FeNi₃Pt₄ in I4/mmm was studied in r²SCAN, where its mean interband ε2 from 800 to 2500 nm equals 48.

Y₂RhIr₄B₄ in Fmmm was studied in r²SCAN, where its mean interband ε2 from 800 to 2500 nm equals 22.

Within r²SCAN, Ag₈Zn₂Ga in C2/m is found to have a mean interband ε2 from 800 to 2500 nm of 35.

AgAu₄Ga₂ in C2/m was studied in r²SCAN, where its mean interband ε2 from 800 to 2500 nm equals 44.

Within r²SCAN, Ba₂RhPtSn₄ in Amm2 is found to have a mean interband ε2 from 800 to 2500 nm of 20.

Pd₆Pt₅In in Cmmm was studied in r²SCAN, where its mean interband ε2 from 800 to 2500 nm equals 60.

La2Au3Al4Si in P-4m2 was studied in r²SCAN, where its mean interband ε2 from 800 to 2500 nm equals 32.

Within r2SCAN+rVV10, Zr₂SiAsSe₂ in P-4m2 is found to have a mean interband ε2 from 800 to 2500 nm of 13.

LaRh2Sn2 in P4/nmm was studied in r²SCAN, where its mean interband ε2 from 800 to 2500 nm equals 36.

Gd2Sc2Ge2O in I4/mmm was studied in r²SCAN, where its mean interband ε2 from 800 to 2500 nm equals 19.

Hf₂ZrInB in P4/mmm was studied in r²SCAN, where its mean interband ε2 from 800 to 2500 nm equals 4.9.

Within r²SCAN, CaCu₄Sn₂ in I4/mcm is found to have a mean interband ε2 from 800 to 2500 nm of 20.

Ca₅Sn₃ in P6₃/mcm was studied in r²SCAN, where its mean interband ε2 from 800 to 2500 nm equals 12.

Within r²SCAN, La₂Pd₆Au in P-3m1 is found to have a mean interband ε2 from 800 to 2500 nm of 28.

TiRhPd₂ in P4/mmm was studied in r²SCAN, where its mean interband ε2 from 800 to 2500 nm equals 32.

Within r²SCAN, Zr₃SnP in Cmcm is found to have a mean interband ε2 from 800 to 2500 nm of 32.

Within r2SCAN+rVV10, BiGeTe₃ in P2₁/m is found to have a mean interband ε2 from 800 to 2500 nm of 17.

Within r²SCAN, MgIr₄Ge₆ in I-42m is found to have a mean interband ε2 from 800 to 2500 nm of 13.

Within r2SCAN+rVV10, SrCaAu₂Bi₂ in P-3m1 is found to have a mean interband ε2 from 800 to 2500 nm of 10.

Within r²SCAN, Ba4PdSi3 in Pmm2 is found to have a mean interband ε2 from 800 to 2500 nm of 16.

Sc₄C₂TeSe in P-6m2 was studied in r²SCAN, where its mean interband ε2 from 800 to 2500 nm equals 7.2.

Within r²SCAN, TiNb₁₄In in P4/mmm is found to have a mean interband ε2 from 800 to 2500 nm of 58.

MgIn3Sn3 in R-3 was studied in r²SCAN, where its mean interband ε2 from 800 to 2500 nm equals 107.

Within r²SCAN, Sr₃AuAl₃Ge₂ in P-62m is found to have a mean interband ε2 from 800 to 2500 nm of 22.